amorphous InGaZnO4 of low density (5.24 g/cm³), Zn atom (bonded to 5 O; 3.93 Å from the defect) at an O vacancy holding one H (charge +1; as H on metal; the missing O was bonded to 2 In, 1 Ga and 1 Zn; nearest metals Ga at 1.8 Å, Zn at 2.0 Å, In at 2.5 Å, In at 3.1 Å and In at 3.7 Å)
functional: r2SCAN meta-GGA
remark: not checked against measurements; a learned potential made the glass; without the cell's charged background, about 0.2 eV higher per unit of positive charge; with the core hole its sign may differ
initial-state contribution to the Zn 1s binding energy shift from the average over Zn atoms in the defect-free film: -0.34 eV
initial-state zinc 1s core-electron binding energy minus that of the same atom without the defect: -0.01 eV

amorphous phase of In-Ga-Zn-O with 1:3:6 cation stoichiometry, Zn atom (bonded to 3 O; 2.64 Å from the defect) at interstitial H (charge +1; as a hydroxyl; nearest metals Zn at 2.4 Å, Ga at 2.5 Å, Zn at 2.6 Å, Zn at 2.8 Å and Zn at 2.9 Å)
functional: r2SCAN meta-GGA
remark: not checked against measurements; a learned potential made the glass; without the cell's charged background, about 0.2 eV higher per unit of positive charge; with the core hole its sign may differ
initial-state contribution to the Zn 1s binding energy shift from the average over Zn atoms in the defect-free film: 0.56 eV
initial-state zinc 1s core-electron binding energy minus that of the same atom without the defect: 0.28 eV

amorphous ternary oxide containing indium and zinc in a mole ratio of 1 to 3, Zn atom (bonded to 4 O; 3.70 Å from the defect) at an O vacancy holding one H (charge -1; as H on metal; the missing O was bonded to 1 In and 3 Zn; nearest metals Zn at 1.5 Å, Zn at 1.8 Å, In at 2.0 Å, Zn at 2.5 Å and Zn at 3.1 Å)
functional: r2SCAN meta-GGA
remark: not checked against measurements; a learned potential made the glass; it may ionize in a larger cell; metals trap two of the electrons, and in HSE06 such forms are almost never as stable as charge +1; without the cell's charged background, about 0.2 eV higher per unit of positive charge; with the core hole its sign may differ
initial-state contribution to the Zn 1s binding energy shift from the average over Zn atoms in the defect-free film: -0.03 eV
initial-state zinc 1s core-electron binding energy minus that of the same atom without the defect: 0.15 eV

amorphous phase of In-Ga-Zn-O with 1:3:2 cation stoichiometry, Zn atom (bonded to 4 O; 3.79 Å from the defect) at an O vacancy (charge 0; the missing O was bonded to 3 In and 1 Ga; nearest metals Ga at 1.7 Å, In at 2.2 Å, In at 2.5 Å, In at 2.6 Å and Zn at 3.1 Å)
functional: r2SCAN meta-GGA
remark: not checked against measurements; a learned potential made the glass; with the core hole its sign may differ
initial-state contribution to the Zn 1s binding energy shift from the average over Zn atoms in the defect-free film: 0.10 eV
initial-state zinc 1s core-electron binding energy minus that of the same atom without the defect: 0.06 eV

amorphous phase of In-Ga-Zn-O with 5:1:6 cation stoichiometry, Zn atom (neighbours O at 1.91, 1.94 and 2.01 Å; H at 1.68 Å; nearest metal Zn at 2.91 Å; 1.68 Å from the defect) at interstitial H (charge -1; as H on metal; nearest metals Zn at 1.7 Å, In at 2.0 Å, In at 2.8 Å, In at 3.0 Å and Zn at 3.1 Å)
functional: r2SCAN meta-GGA
remark: not checked against measurements; a learned potential made the glass; usually not the lowest form at this charge; without the cell's charged background, about 0.2 eV higher per unit of positive charge; with the core hole its sign may differ
initial-state contribution to the Zn 1s binding energy shift from the average over Zn atoms in the defect-free film: 0.32 eV
initial-state zinc 1s core-electron binding energy minus that of the same atom without the defect: 0.20 eV

amorphous In-Ga-Zn oxide (In:Ga:Zn = 2:1:1), Zn atom (bonded to 4 O; 3.54 Å from the defect) at interstitial H (charge -1; as a hydroxyl; nearest metals Ga at 2.3 Å, Zn at 2.5 Å, In at 2.7 Å, In at 2.8 Å and Zn at 2.8 Å)
functional: r2SCAN meta-GGA
remark: not checked against measurements; a learned potential made the glass; it may ionize in a larger cell; metals trap two of the electrons, and in HSE06 such forms are almost never as stable as charge +1; includes a lasting rearrangement of the glass; without the cell's charged background, about 0.2 eV higher per unit of positive charge; with the core hole its sign may differ
initial-state contribution to the Zn 1s binding energy shift from the average over Zn atoms in the defect-free film: 0.40 eV
initial-state zinc 1s core-electron binding energy minus that of the same atom without the defect: 0.21 eV

amorphous ternary oxide containing gallium and zinc in a mole ratio of 2 to 1, Zn atom (bonded to 4 O; 3.88 Å from the defect) at interstitial H (charge +1; as a hydroxyl; nearest metals Ga at 2.4 Å, Ga at 2.5 Å, Zn at 2.8 Å, Zn at 2.9 Å and Zn at 3.3 Å)
functional: r2SCAN meta-GGA
remark: not checked against measurements; a learned potential made the glass; includes a lasting rearrangement of the glass; without the cell's charged background, about 0.2 eV higher per unit of positive charge; with the core hole its sign may differ
initial-state contribution to the Zn 1s binding energy shift from the average over Zn atoms in the defect-free film: 0.25 eV
initial-state zinc 1s core-electron binding energy minus that of the same atom without the defect: 0.32 eV

amorphous phase of In-Ga-Zn-O with 2:1:2 cation stoichiometry, Zn atom (bonded to 4 O; 3.60 Å from the defect) at an O vacancy (charge 0; the missing O was bonded to 2 In and 2 Zn; nearest metals Zn at 1.6 Å, Zn at 1.7 Å, In at 1.9 Å, In at 2.6 Å and Ga at 3.4 Å)
functional: r2SCAN meta-GGA
remark: not checked against measurements; a learned potential made the glass; with the core hole its sign may differ
initial-state contribution to the Zn 1s binding energy shift from the average over Zn atoms in the defect-free film: 0.02 eV
initial-state zinc 1s core-electron binding energy minus that of the same atom without the defect: -0.12 eV

amorphous phase of In-Ga-Zn-O with 1:1:4 cation stoichiometry, Zn atom (bonded to 4 O; to 5 O without the defect; 2.57 Å from the defect) at an O vacancy (charge 0; the missing O was bonded to 1 In, 1 Ga and 2 Zn; nearest metals Ga at 1.6 Å, Zn at 1.7 Å, In at 2.4 Å, Zn at 2.6 Å and Zn at 3.3 Å)
functional: r2SCAN meta-GGA
remark: not checked against measurements; a learned potential made the glass; with the core hole its sign may differ
initial-state contribution to the Zn 1s binding energy shift from the average over Zn atoms in the defect-free film: 0.11 eV
initial-state zinc 1s core-electron binding energy minus that of the same atom without the defect: 0.29 eV

amorphous phase of In-Ga-Zn-O with 5:1:3 cation stoichiometry, Zn atom (bonded to 5 O; 2.35 Å from the defect) at interstitial H (charge -1; as a hydroxyl; nearest metals Zn at 2.4 Å, In at 2.5 Å, In at 2.6 Å, In at 2.9 Å and In at 3.1 Å)
functional: r2SCAN meta-GGA
remark: not checked against measurements; a learned potential made the glass; it may ionize in a larger cell; metals trap two of the electrons, and in HSE06 such forms are almost never as stable as charge +1; includes a lasting rearrangement of the glass; without the cell's charged background, about 0.2 eV higher per unit of positive charge; with the core hole its sign may differ
initial-state contribution to the Zn 1s binding energy shift from the average over Zn atoms in the defect-free film: 0.06 eV
initial-state zinc 1s core-electron binding energy minus that of the same atom without the defect: 0.25 eV

amorphous ternary oxide containing gallium and zinc in a mole ratio of 1 to 5, Zn atom (bonded to 4 O; 2.86 Å from the defect) at an O vacancy holding two H (charge 0; as two H on metals; the missing O was bonded to 2 Ga and 1 Zn; nearest metals Ga at 1.7 Å, Zn at 1.9 Å, Ga at 2.9 Å, Zn at 3.4 Å and Zn at 3.6 Å)
functional: r2SCAN meta-GGA
remark: not checked against measurements; a learned potential made the glass; includes a lasting rearrangement of the glass; with the core hole its sign may differ
initial-state contribution to the Zn 1s binding energy shift from the average over Zn atoms in the defect-free film: -0.21 eV
initial-state zinc 1s core-electron binding energy minus that of the same atom without the defect: -0.02 eV

amorphous ternary oxide containing indium and zinc in a mole ratio of 5 to 1, Zn atom (bonded to 4 O; 2.68 Å from the defect) at an O vacancy (charge +2; the missing O was bonded to 1 In and 2 Zn; nearest metals In at 2.4 Å, Zn at 2.4 Å, Zn at 2.7 Å, In at 3.6 Å and In at 3.7 Å)
functional: r2SCAN meta-GGA
remark: not checked against measurements; a learned potential made the glass; without the cell's charged background, about 0.2 eV higher per unit of positive charge; with the core hole its sign may differ
initial-state contribution to the Zn 1s binding energy shift from the average over Zn atoms in the defect-free film: 0.38 eV
initial-state zinc 1s core-electron binding energy minus that of the same atom without the defect: 0.47 eV

amorphous phase of In-Ga-Zn-O with 1:1:2 cation stoichiometry, Zn atom (bonded to 4 O; 3.78 Å from the defect) at interstitial H (charge -1; as H on metal; nearest metals Zn at 1.7 Å, Zn at 1.8 Å, Ga at 2.2 Å, Zn at 2.9 Å and Zn at 3.1 Å)
functional: r2SCAN meta-GGA
remark: not checked against measurements; a learned potential made the glass; usually not the lowest form at this charge; includes a lasting rearrangement of the glass; without the cell's charged background, about 0.2 eV higher per unit of positive charge; with the core hole its sign may differ
initial-state contribution to the Zn 1s binding energy shift from the average over Zn atoms in the defect-free film: 0.26 eV
initial-state zinc 1s core-electron binding energy minus that of the same atom without the defect: -0.53 eV

amorphous phase of In-Ga-Zn-O with 2:1:3 cation stoichiometry, Zn atom (bonded to 4 O; to 5 O without the defect; 3.03 Å from the defect) at an O vacancy holding two H (charge 0; as two H on metals; the missing O was bonded to 1 In and 2 Zn; nearest metals Zn at 2.2 Å, In at 2.2 Å, Zn at 2.4 Å, In at 2.9 Å and Zn at 3.2 Å)
functional: r2SCAN meta-GGA
remark: not checked against measurements; a learned potential made the glass; with the core hole its sign may differ
initial-state contribution to the Zn 1s binding energy shift from the average over Zn atoms in the defect-free film: -0.62 eV
initial-state zinc 1s core-electron binding energy minus that of the same atom without the defect: 0.15 eV